RaCd2P2 (I4/mmm) by PET-MAD-S 1.6 (machine-learned potential) → elastic constant C44 13.56 GPa, Poisson's ratio (Hill average) 0.305, longitudinal speed of sound in a polycrystal 3.363 km/s, transverse speed of sound in a polycrystal 1.782 km/s, elastic Debye temperature 199.6 K
WPd$_2$Pt (No. 69) by DFT-HSE06 → computed band gap 0.00 eV
Sr3IrN3 (P63/m), neutral Ir interstitial, 28-atom cell, from the pure elements by DFT-HSE06 (remark: doubtful: it includes the strain energy of another functional's geometry) → formation energy 1.77 eV
In$_3$Ga$_3$S$_2$Te$_4$ (No. 8) by PET-MAD-S 1.6+D3(BJ) (machine-learned potential) → shear modulus (Hill average) 12.01 GPa, Young's modulus (Hill average) 30.53 GPa, Poisson's ratio (Hill average) 0.271